Relaxed structures from a DFT study of these cases:
- tricarbonyl(1,3-cyclohexadiene)ruthenium adsorbed on a full inhibitor layer of aniline (bound by aniline → C6H6N* + ½ H2; 4.5 per nm²) on bare TiN(100)
- the reaction Ru(chd)(CO)3 → Ru(chd)(CO)2* + CO* (Ru(chd)(CO)3 = tricarbonyl(1,3-cyclohexadiene)ruthenium) at a full inhibitor layer of aniline (bound by aniline → C6H6N* + ½ H2; 4.5 per nm²) on bare TiN(100)
- the reaction [C6H6N]* + Ru(chd)(CO)3 → [C6H6N]Ru(chd)(CO)2* + CO (Ru(chd)(CO)3 = tricarbonyl(1,3-cyclohexadiene)ruthenium) at a full inhibitor layer of aniline (bound by aniline → C6H6N* + ½ H2; 4.5 per nm²) on bare TiN(100)
- the reaction Ru(chd)(CO)3 → C9H7O3Ru* + H* (by C-H scission, on the surface's metal atoms; Ru(chd)(CO)3 = tricarbonyl(1,3-cyclohexadiene)ruthenium) at a full inhibitor layer of aniline (bound by aniline → C6H6N* + ½ H2; 4.5 per nm²) on bare TiN(100)
- tricarbonyl(1,3-cyclohexadiene)ruthenium adsorbed on a full inhibitor layer of aniline (bound by aniline → C6H6N* + ½ H2; 4.5 per nm²), less one molecule per cell, on bare TiN(100)
- the reaction [C6H6N]* + Ru(chd)(CO)3 → [C6H6N]Ru(chd)(CO)2* + CO (Ru(chd)(CO)3 = tricarbonyl(1,3-cyclohexadiene)ruthenium) at a full inhibitor layer of aniline (bound by aniline → C6H6N* + ½ H2; 4.5 per nm²), less one molecule per cell, on bare TiN(100)
- the reaction Ru(chd)(CO)3 → C9H7O3Ru* + H* (by C-H scission, on the surface's metal atoms; Ru(chd)(CO)3 = tricarbonyl(1,3-cyclohexadiene)ruthenium) at a full inhibitor layer of aniline (bound by aniline → C6H6N* + ½ H2; 4.5 per nm²), less one molecule per cell, on bare TiN(100)
- the reaction Ru(chd)(CO)3 → Ru(chd)(CO)2* + CO* (Ru(chd)(CO)3 = tricarbonyl(1,3-cyclohexadiene)ruthenium) at a full inhibitor layer of aniline (bound by aniline → C6H6N* + ½ H2; 4.5 per nm²), less one molecule per cell, on bare TiN(100)

They can include metastable forms and reference structures, such as a clean host or a free molecule. Learned potentials proposed many of the starting structures, and made any amorphous part.

A slab (C51H50N87O3RuTi80), relaxed in r2SCAN+rVV10 with the first 80 atoms held:
272
Lattice="13.3585 0 0 0 13.3585 0 0 0 32.5" pbc="T T F"
N 0 0 6
N 6.679 0 6
Ti 4.676 0.668 6
Ti 11.355 0.668 6
N 2.672 1.336 6
N 9.351 1.336 6
Ti 0.668 2.004 6
Ti 7.347 2.004 6
N 5.343 2.672 6
N 12.023 2.672 6
Ti 3.34 3.34 6
Ti 10.019 3.34 6
N 1.336 4.008 6
N 8.015 4.008 6
Ti 6.011 4.676 6
Ti 12.691 4.676 6
N 4.008 5.343 6
N 10.687 5.343 6
Ti 2.004 6.011 6
Ti 8.683 6.011 6
N 0 6.679 6
N 6.679 6.679 6
Ti 4.676 7.347 6
Ti 11.355 7.347 6
N 2.672 8.015 6
N 9.351 8.015 6
Ti 0.668 8.683 6
Ti 7.347 8.683 6
N 5.343 9.351 6
N 12.023 9.351 6
Ti 3.34 10.019 6
Ti 10.019 10.019 6
N 1.336 10.687 6
N 8.015 10.687 6
Ti 6.011 11.355 6
Ti 12.691 11.355 6
N 4.008 12.023 6
N 10.687 12.023 6
Ti 2.004 12.691 6
Ti 8.683 12.691 6
Ti 0 0 8.112
Ti 6.679 0 8.112
N 4.676 0.668 8.112
N 11.355 0.668 8.112
Ti 2.672 1.336 8.112
Ti 9.351 1.336 8.112
N 0.668 2.004 8.112
N 7.347 2.004 8.112
Ti 5.343 2.672 8.112
Ti 12.023 2.672 8.112
N 3.34 3.34 8.112
N 10.019 3.34 8.112
Ti 1.336 4.008 8.112
Ti 8.015 4.008 8.112
N 6.011 4.676 8.112
N 12.691 4.676 8.112
Ti 4.008 5.343 8.112
Ti 10.687 5.343 8.112
N 2.004 6.011 8.112
N 8.683 6.011 8.112
Ti 0 6.679 8.112
Ti 6.679 6.679 8.112
N 4.676 7.347 8.112
N 11.355 7.347 8.112
Ti 2.672 8.015 8.112
Ti 9.351 8.015 8.112
N 0.668 8.683 8.112
N 7.347 8.683 8.112
Ti 5.343 9.351 8.112
Ti 12.023 9.351 8.112
N 3.34 10.019 8.112
N 10.019 10.019 8.112
Ti 1.336 10.687 8.112
Ti 8.015 10.687 8.112
N 6.011 11.355 8.112
N 12.691 11.355 8.112
Ti 4.008 12.023 8.112
Ti 10.687 12.023 8.112
N 2.004 12.691 8.112
N 8.683 12.691 8.112
Ti 4.7 0.672 10.232
Ti 11.362 0.662 10.231
N 2.68 1.335 10.241
N 9.349 1.333 10.239
Ti 0.671 2.019 10.211
N 12.018 2.672 10.247
Ti 10.001 3.349 10.224
Ti 12.717 4.672 10.236
N 10.685 5.34 10.243
Ti 1.964 6.006 10.237
Ti 8.639 5.997 10.223
Ti 4.708 7.321 10.212
Ti 11.393 7.322 10.221
N 2.679 8.007 10.233
N 9.36 8.007 10.235
Ti 0.667 8.673 10.216
Ti 7.347 8.685 10.213
N 12.012 9.347 10.231
N 5.334 9.361 10.235
Ti 3.301 10.031 10.227
Ti 9.98 10.038 10.221
Ti 12.732 11.336 10.224
Ti 6.054 11.373 10.231
N 4.012 12.024 10.248
N 10.687 12.022 10.244
Ti 1.984 12.674 10.224
Ti 8.641 12.688 10.221
N 13.357 13.355 10.24
N 6.675 0.013 10.268
Ti 7.338 2.016 10.261
N 5.341 2.685 10.263
Ti 3.343 3.364 10.252
N 1.344 4.006 10.255
N 8.016 4.002 10.268
Ti 6.041 4.686 10.254
N 4.009 5.348 10.259
N 0 6.673 10.253
N 6.681 6.683 10.269
N 1.336 10.677 10.255
N 8.015 10.688 10.251
Ti 2.651 1.341 12.238
Ti 9.361 1.345 12.232
N 0.665 1.989 12.246
Ti 10.699 5.322 12.231
Ti 2.655 8.018 12.217
Ti 9.356 8.013 12.209
Ti 12.034 9.346 12.216
Ti 5.341 9.352 12.207
Ti 3.975 12.025 12.241
Ti 10.688 12.026 12.231
N 4.632 0.666 12.318
N 11.351 0.653 12.346
Ti 12.043 2.633 12.274
Ti 5.334 2.686 12.319
N 10.045 3.319 12.323
Ti 4.014 5.388 12.303
N 8.701 6.019 12.325
N 11.35 7.348 12.337
N 4.669 7.38 12.28
N 0.665 8.659 12.271
N 7.357 8.697 12.255
N 10.019 10.013 12.333
N 2.006 12.678 12.334
N 8.701 12.701 12.323
Ti 0.003 13.319 12.266
N 7.352 2.019 12.35
N 3.34 3.344 12.354
Ti 1.367 4.013 12.392
N 6.019 4.717 12.39
N 12.678 4.657 12.351
N 1.997 6.02 12.357
N 3.342 10.012 12.373
N 12.676 11.341 12.36
N 6.006 11.352 12.364
Ti 8.05 4.026 12.545
Ti 13.326 6.667 12.54
Ti 1.342 10.641 12.519
Ti 8.048 10.675 12.532
Ti 6.637 13.336 12.517
Ti 6.68 6.699 12.573
H 8.723 1.499 14.354
H 7.124 8.236 14.366
N 6.465 0.188 14.469
N 8.318 4.133 14.522
O 3.941 6.033 14.533
H 10.633 6.462 14.466
N 13.334 6.727 14.521
N 6.804 7.275 14.489
H 10.51 9.72 14.55
N 1.111 10.446 14.495
N 8.017 10.687 14.513
O 5.152 2.769 14.6
N 1.286 3.741 14.623
H 3.068 8.573 14.573
H 6.941 1.055 14.702
H 4.914 11.353 14.695
H 2.519 1.429 14.843
H 0.639 4.503 14.838
H 0.298 10.99 14.766
H 7.144 11.122 14.805
C 1.434 1.35 14.898
C 0.662 2.529 14.863
H 8.216 5.087 14.858
H 0.919 6.911 14.863
C 12.631 2.413 15.046
C 0.864 0.117 15.14
H 12.017 3.311 15.115
H 1.511 12.611 15.204
C 12.838 0.005 15.316
C 12.069 1.161 15.284
C 4.238 3.062 15.281
C 8.822 1.909 15.355
C 3.471 5.347 15.366
C 11.063 6.65 15.445
H 11.01 1.099 15.463
C 2.638 8.844 15.535
C 10.189 10.152 15.488
C 8.628 3.285 15.553
C 12.453 6.82 15.581
C 1.636 9.833 15.605
C 8.881 10.657 15.589
C 4.984 11.972 15.589
H 12.364 12.417 15.554
C 5.758 13.15 15.568
H 6.26 4.983 15.827
C 6.592 7.111 15.844
Ru 2.867 3.847 16.234
H 6.824 9.211 16.232
H 9.142 13.327 16.187
C 9.038 1.026 16.401
C 6.346 5.869 16.444
H 9.141 6.723 16.378
C 10.212 6.788 16.531
H 12.023 9.688 16.471
H 3.969 7.547 16.602
C 11.042 10.137 16.579
C 6.675 8.24 16.687
C 3.171 8.273 16.684
C 5.831 0.539 16.768
H 6.404 1.459 16.773
H 3.846 10.606 16.764
C 4.389 11.535 16.765
C 8.736 3.73 16.891
C 12.938 7.098 16.875
C 1.199 10.204 16.898
C 8.466 11.116 16.858
H 0.646 7.237 17.006
H 0.447 10.981 16.99
H 7.455 11.496 16.978
H 8.624 4.783 17.102
H 0.683 2.247 17.421
H 0.301 4.711 17.351
C 9.104 1.482 17.707
C 1.452 2.942 17.736
C 1.256 4.357 17.727
C 6.276 5.765 17.827
C 10.71 7.049 17.801
C 10.631 10.627 17.813
C 5.239 0.088 17.932
H 3.03 1.456 17.92
C 8.954 2.849 17.934
C 2.728 8.66 17.945
C 9.329 11.102 17.942
C 4.517 12.255 17.947
C 2.754 2.501 17.998
C 12.086 7.193 17.961
C 1.734 9.631 18.038
C 6.584 8.129 18.06
C 3.702 3.573 18.209
H 4.743 3.267 18.264
H 6.145 4.787 18.268
H 9.265 0.789 18.523
H 1.849 6.227 18.583
C 6.4 6.88 18.648
H 10.034 7.16 18.641
H 6.666 9.023 18.669
H 11.3 10.6 18.665
H 5.345 0.674 18.84
C 1.867 5.169 18.847
H 3.172 8.227 18.833
H 9.002 3.241 18.944
H 12.503 7.401 18.941
H 8.974 11.464 18.901
H 4.059 11.889 18.858
H 3.998 5.538 18.992
H 1.379 9.956 19.009
C 11.891 3.486 19.066
C 3.304 4.707 19.132
H 1.243 5.065 19.746
H 6.349 6.776 19.725
O 11.726 4.239 19.89
H 3.411 4.383 20.176

A slab (C50H50N87O2RuTi80), relaxed in r2SCAN+rVV10 with the first 80 atoms held:
270
Lattice="13.3585 0 0 0 13.3585 0 0 0 32.5" pbc="T T F"
N 0 0 6
N 6.679 0 6
Ti 4.676 0.668 6
Ti 11.355 0.668 6
N 2.672 1.336 6
N 9.351 1.336 6
Ti 0.668 2.004 6
Ti 7.347 2.004 6
N 5.343 2.672 6
N 12.023 2.672 6
Ti 3.34 3.34 6
Ti 10.019 3.34 6
N 1.336 4.008 6
N 8.015 4.008 6
Ti 6.011 4.676 6
Ti 12.691 4.676 6
N 4.008 5.343 6
N 10.687 5.343 6
Ti 2.004 6.011 6
Ti 8.683 6.011 6
N 0 6.679 6
N 6.679 6.679 6
Ti 4.676 7.347 6
Ti 11.355 7.347 6
N 2.672 8.015 6
N 9.351 8.015 6
Ti 0.668 8.683 6
Ti 7.347 8.683 6
N 5.343 9.351 6
N 12.023 9.351 6
Ti 3.34 10.019 6
Ti 10.019 10.019 6
N 1.336 10.687 6
N 8.015 10.687 6
Ti 6.011 11.355 6
Ti 12.691 11.355 6
N 4.008 12.023 6
N 10.687 12.023 6
Ti 2.004 12.691 6
Ti 8.683 12.691 6
Ti 0 0 8.112
Ti 6.679 0 8.112
N 4.676 0.668 8.112
N 11.355 0.668 8.112
Ti 2.672 1.336 8.112
Ti 9.351 1.336 8.112
N 0.668 2.004 8.112
N 7.347 2.004 8.112
Ti 5.343 2.672 8.112
Ti 12.023 2.672 8.112
N 3.34 3.34 8.112
N 10.019 3.34 8.112
Ti 1.336 4.008 8.112
Ti 8.015 4.008 8.112
N 6.011 4.676 8.112
N 12.691 4.676 8.112
Ti 4.008 5.343 8.112
Ti 10.687 5.343 8.112
N 2.004 6.011 8.112
N 8.683 6.011 8.112
Ti 0 6.679 8.112
Ti 6.679 6.679 8.112
N 4.676 7.347 8.112
N 11.355 7.347 8.112
Ti 2.672 8.015 8.112
Ti 9.351 8.015 8.112
N 0.668 8.683 8.112
N 7.347 8.683 8.112
Ti 5.343 9.351 8.112
Ti 12.023 9.351 8.112
N 3.34 10.019 8.112
N 10.019 10.019 8.112
Ti 1.336 10.687 8.112
Ti 8.015 10.687 8.112
N 6.011 11.355 8.112
N 12.691 11.355 8.112
Ti 4.008 12.023 8.112
Ti 10.687 12.023 8.112
N 2.004 12.691 8.112
N 8.683 12.691 8.112
Ti 4.699 0.673 10.233
Ti 11.364 0.66 10.231
N 2.679 1.335 10.244
N 9.349 1.332 10.241
Ti 0.671 2.017 10.212
N 12.02 2.672 10.246
Ti 10.002 3.348 10.222
Ti 12.719 4.671 10.236
N 10.686 5.339 10.243
Ti 1.965 6.006 10.238
Ti 8.639 5.999 10.22
Ti 4.708 7.322 10.211
Ti 11.394 7.322 10.222
N 2.679 8.007 10.233
N 9.361 8.007 10.235
Ti 0.667 8.674 10.215
Ti 7.347 8.685 10.214
N 12.011 9.347 10.231
N 5.334 9.362 10.234
Ti 3.3 10.032 10.226
Ti 9.979 10.038 10.221
Ti 12.732 11.338 10.225
Ti 6.054 11.375 10.23
N 4.011 12.025 10.247
N 10.685 12.021 10.244
Ti 1.981 12.675 10.225
Ti 8.641 12.688 10.221
N 13.356 13.355 10.24
N 6.674 0.013 10.269
Ti 7.337 2.016 10.261
N 5.341 2.686 10.264
Ti 3.343 3.363 10.254
N 1.345 4.006 10.257
N 8.017 4.002 10.267
Ti 6.04 4.686 10.254
N 4.009 5.349 10.26
N 0.001 6.673 10.252
N 6.681 6.683 10.268
N 1.335 10.677 10.254
N 8.013 10.688 10.252
Ti 2.648 1.341 12.244
Ti 9.362 1.346 12.236
N 0.664 1.987 12.249
Ti 10.7 5.321 12.229
Ti 2.655 8.017 12.217
Ti 9.356 8.015 12.21
Ti 12.034 9.345 12.216
Ti 5.338 9.352 12.206
Ti 3.976 12.027 12.239
Ti 10.684 12.023 12.231
N 4.631 0.667 12.32
N 11.346 0.651 12.34
Ti 12.046 2.632 12.273
Ti 5.332 2.69 12.321
N 10.05 3.316 12.314
Ti 4.016 5.392 12.302
N 8.702 6.023 12.317
N 11.351 7.346 12.338
N 4.671 7.382 12.277
N 0.665 8.661 12.27
N 7.354 8.696 12.258
N 10.016 10.011 12.338
N 2.005 12.677 12.333
N 8.699 12.7 12.325
Ti 13.355 13.313 12.272
N 7.352 2.022 12.35
N 3.34 3.345 12.357
Ti 1.37 4.018 12.393
N 6.021 4.717 12.392
N 12.679 4.656 12.351
N 1.999 6.022 12.361
N 3.342 10.012 12.371
N 12.674 11.337 12.362
N 6.003 11.354 12.365
Ti 8.053 4.03 12.531
Ti 13.326 6.669 12.541
Ti 1.345 10.64 12.517
Ti 8.041 10.677 12.533
Ti 6.637 13.34 12.517
Ti 6.683 6.699 12.572
H 8.621 1.52 14.347
H 7.095 8.229 14.392
N 6.473 0.219 14.471
N 8.405 4.165 14.495
O 3.963 6.08 14.542
H 10.637 6.564 14.498
N 13.343 6.742 14.522
N 6.809 7.254 14.491
N 1.138 10.456 14.496
N 7.975 10.684 14.516
O 5.147 2.792 14.61
N 1.304 3.771 14.641
H 3.101 8.595 14.579
H 10.533 9.922 14.556
H 6.938 1.092 14.695
H 4.882 11.414 14.704
H 0.638 4.52 14.846
H 8.358 5.125 14.827
H 0.328 11.002 14.769
H 7.07 11.05 14.804
C 1.498 1.382 14.91
H 2.581 1.481 14.897
C 0.704 2.546 14.864
H 0.938 6.888 14.855
C 12.668 2.405 15.003
C 0.94 0.134 15.093
H 12.037 3.29 15.075
C 12.12 1.137 15.168
H 1.596 12.634 15.161
C 12.91 13.351 15.189
H 11.056 1.045 15.291
C 8.879 1.935 15.317
C 4.243 3.103 15.296
C 3.49 5.396 15.374
H 12.437 12.394 15.384
C 8.799 3.325 15.502
C 11.078 6.793 15.463
C 2.682 8.878 15.543
C 10.178 10.322 15.496
C 12.475 6.917 15.582
C 1.675 9.862 15.61
C 8.831 10.717 15.597
C 4.973 12.03 15.599
C 5.773 13.189 15.575
H 6.359 4.896 15.74
C 6.656 7.026 15.845
Ru 2.879 3.901 16.246
H 9.152 13.352 16.167
H 6.864 9.112 16.321
C 9.156 1.06 16.357
C 6.462 5.751 16.396
H 9.169 6.958 16.415
H 12.031 9.976 16.489
C 10.244 7.004 16.551
H 4.03 7.601 16.612
C 11.022 10.358 16.593
C 6.754 8.117 16.735
C 3.228 8.323 16.694
C 5.875 0.573 16.777
H 6.477 1.475 16.78
C 9.115 3.795 16.798
H 3.811 10.691 16.778
C 4.377 11.606 16.778
C 12.981 7.23 16.86
C 1.25 10.248 16.902
C 8.378 11.136 16.867
H 9.096 4.858 16.987
H 0.695 7.332 16.977
H 0.503 11.03 16.993
H 7.342 11.437 16.985
H 0.679 2.344 17.441
H 0.31 4.808 17.388
C 9.435 1.543 17.626
C 1.269 4.446 17.749
C 9.427 2.925 17.826
C 1.452 3.033 17.762
C 6.477 5.578 17.773
C 10.762 7.297 17.805
C 10.57 10.804 17.83
C 5.275 0.138 17.943
C 12.143 7.401 17.948
H 3.014 1.526 17.953
C 2.752 2.576 18.024
C 2.791 8.72 17.954
C 1.794 9.688 18.044
C 9.236 11.182 17.955
C 4.523 12.322 17.959
C 6.742 7.937 18.104
C 3.717 3.634 18.219
H 6.393 4.577 18.174
H 4.752 3.314 18.271
H 9.657 0.859 18.435
H 1.888 6.319 18.579
C 6.625 6.656 18.64
H 10.098 7.466 18.643
H 11.234 10.819 18.686
H 9.659 3.334 18.803
H 3.243 8.299 18.844
H 6.837 8.802 18.751
H 5.398 0.72 18.851
C 1.909 5.263 18.85
H 4.053 5.616 18.923
H 12.578 7.636 18.914
H 8.851 11.514 18.913
H 4.059 11.967 18.871
H 1.446 10.024 19.015
C 3.351 4.801 19.112
H 6.641 6.5 19.711
H 1.303 5.165 19.76
H 3.484 4.513 20.164
